Calculated properties

Compound	Space group	System	Method	Remark	Result
Ca$_{2}$MgSe$_{3}$	Immm	-	MACE-MPA-0 (machine-learned potential)	-	enthalpy of formation -1.74 eV per atom
NbRuRhPt	Pmmm	-	PBEsol	-	room-temperature resistivity 9.5 μΩ cm
Cs$_{4}$AuBr$_{3}$	Cmmm	-	HSE06	-	lattice parameter a 10.44 Å; cell parameter along the b axis 14.75 Å; lattice constant c 5.213 Å; density 4.005 g/cm3; mean nearest-neighbour distance 3.678 Å
TaAu	Cmcm	on the lattice of TaPt	PET-OMat-S (machine-learned potential)	without LO-TO splitting	highest Γ-point phonon frequency 193 cm^-1